Simulation summary

Ca5 N6 Si2 (11-1) surface (No. 12) / r2SCAN meta-GGA / surface energy: 1.23 J/m²
Ti5Sn intermetallic (No. 65), (131) face / r2SCAN meta-GGA / work function: 4.22 eV
As1 Mg1 P1 Si1 (No. 24) / a photovoltaic cell's simulation (drift-diffusion, with HSE06's gap and AMSET on r2SCAN's bands) / cell efficiency under the lamp: 4.5 % / fill factor under the lamp: 73 % / short-circuit current per watt under the lamp: 80 mA/W / open-circuit voltage under the lamp: 0.77 V
Hf3Nb2Ga3 intermetallic (No. 193), (10-10) face / r2SCAN meta-GGA / surface energy: 2.11 J/m²